r2SCAN + spin-orbit coupling predicts that tetragonal Be2LiK2F7 [P-421m, no. 113] has a r2SCAN gap with the coupling of 8.10 eV.

r2SCAN+rVV10 shifted to the HSE06 gap predicts that monoclinic C12H12Cl6Cu2Zr [P21/m, no. 11] has an onset of direct absorption at 1 per μm of 3.19 eV, a theoretical onset above band gap of 0.09 eV, an onset of direct absorption at 10 per μm of 3.25 eV, a direct absorption at 589 nm of 0.00 per μm and an efficiency of an ideal solar cell 0.5 μm thick by direct absorption of 2.9 %.

r²SCAN gives Hf5Ti2In5 [C2/m] a sizes of spin moments (with spin-orbit coupling, Ti) of 0.57 μB.

r2SCAN+rVV10 predicts that tetragonal InRbTe2 [I4/mcm, no. 140] has a bulk over shear modulus of 1.56, a longitudinal sound speed of 2.69 km/s, a transverse sound speed of 1.58 km/s, a mean sound speed of 1.75 km/s, a Debye temperature of 158 K and a minimum lattice thermal conductivity of 0.30 W/(m K).

r2SCAN+rVV10 predicts that cubic IrAgTl2Cl6 [Fm-3m, no. 225] has an energy of formation of -0.93 eV per atom.

HSE gives rhombohedral Mn(CO3)2 (manganese(IV) carbonate) [R-3, no. 148] a theoretical band gap of 3.22 eV.

r²SCAN gives Ca3Mg2In9 [Immm] a states at the Fermi level per eV per atom of its element (Ca 3d) of 0.40, a states at the Fermi level per eV per atom of its element (In 5s) of 0.099 and a states at the Fermi level per eV per atom of its element (In 5p) of 0.32.

r²SCAN predicts that cubic Ga3MnLa [Pm-3m, no. 221] has an energy of formation of -0.46 eV per atom.

r²SCAN gives orthorhombic CuPdRhSc [Pmmm, no. 47] an elastic constant (C11) of 212 GPa, an elastic constant (C12) of 148 GPa, an elastic constant (C13) of 134 GPa, an elastic constant (C22) of 225 GPa, an elastic constant (C23) of 119 GPa and an elastic constant (C33) of 223 GPa.

r²SCAN gives orthorhombic Au2Cu3Pd [Cmmm, no. 65] a states at the Fermi level per eV per atom of its element (Pd 4d) of 0.19, a states at the Fermi level per eV per atom of its element (Cu 3d) of 0.10 and a states at the Fermi level per eV per atom of its element (Au 5d) of 0.064.

r²SCAN gives tetragonal AlCa2Ge2 [P4/mbm, no. 127] a permittivity at 633 nm (ε1) of 7.4 and a permittivity at 633 nm (ε2) of 21.

r²SCAN predicts that trigonal HgCa2Tl3F9 [P-3m1, no. 164] has an energy above hull of 54 meV/atom, a cohesive energy of 3.99 eV/atom, a density of 6.58 g/cm³ and a formation energy with spin-orbit coupling of -2.693 eV/atom.

r²SCAN predicts that Fe2RhPd [P4/mmm] has a mean Bader charge (Fe) of 0.65 e, a mean Bader charge (Rh) of -0.63 e and a mean Bader charge (Pd) of -0.67 e.

r²SCAN gives tetragonal AuCoTa2 [P4mm, no. 99] a bulk modulus of 217 GPa.

r²SCAN predicts that tetragonal AuPdSc2 [P4/mmm, no. 123] has a nearest neighbours (Sc–Au) of 2.89 Å and a nearest neighbours (Sc–Pd) of 2.89 Å.

r²SCAN predicts that cubic Ga2Ni6Tb3 [Im-3m, no. 229] has a reflectance (450 nm) of 50 %, a reflectance (550 nm) of 66 %, a reflectance (633 nm) of 70 % and a reflectance (650 nm) of 71 %.